Simulation summary

crystal, symmetry, case, method, remark, γ_surf [J m-2]
(100)-oriented Ir3 Rh1 surface, "I4/mmm, #139", d_slab = 5.7 Å, HISS, doubtful: it includes the strain energy of another functional's geometry, 3.5
Al2B3As3Sb2, Imm2, "(010) surface, 3.7 Å film", HSE06, doubtful: it includes the strain energy of another functional's geometry, 0.7
(11-20)-oriented N3 Nb2 Ti1 surface, "P-6m2, #187", d_slab = 5.8 Å, PBEsol, -, 3.0
(100)-oriented Ag1 Ba2 O4 surface, "I4/mmm, #139", d_slab = 10.3 Å, MS-PBEl, doubtful: it includes the strain energy of another functional's geometry, 0.7